Calculated properties

Formula, Symmetry, Method, Result
Pd2Au2Zn, "I4/mmm, no. 139", HISS, elastic constant C33 174.2 GPa; elastic constant C44 69.99 GPa; Poisson's ratio (Hill average) 0.376; longitudinal speed of sound in a polycrystal 3.791 km/s; transverse speed of sound in a polycrystal 1.689 km/s; elastic Debye temperature 227.0 K
Mg2CdZnS4, P-4m2, DFT (PBEsol), elastic constant C33 79.67 GPa; elastic constant C44 28.56 GPa; Poisson's ratio (Hill average) 0.354; longitudinal speed of sound in a polycrystal 5.218 km/s; transverse speed of sound in a polycrystal 2.483 km/s; elastic Debye temperature 295.9 K
Ag3Au3O4, "R-3m, no. 166", DFT (PBEsol), elastic constant C33 81.82 GPa; elastic constant C44 10.06 GPa; highest zone-centre vibration of the computed cell 598.6 cm⁻¹; energy of mixing from Au3O2 and Ag3O2 in the R-3m structure -1.770 meV/atom; Poisson's ratio (Hill average) 0.408; longitudinal speed of sound in a polycrystal 2.740 km/s
TiIrRhPb, "I-4m2, no. 119", HSE06 hybrid DFT, elastic constant C33 364.3 GPa; elastic constant C44 78.89 GPa; Poisson's ratio (Hill average) 0.322; longitudinal speed of sound in a polycrystal 4.786 km/s; transverse speed of sound in a polycrystal 2.452 km/s; elastic Debye temperature 324.2 K